Calculated properties

With SCAN, we obtain for Sc3NiGa2Al3 in P-62m an energy of formation of -0.77 eV/atom.
Calculations on monoclinic Cd<sub>3</sub>Sc<sub>3</sub>Sb<sub>3</sub>SeS<sub>2</sub> in Cm with DFT-PBEsol yield an energy of formation of -0.55 eV/atom.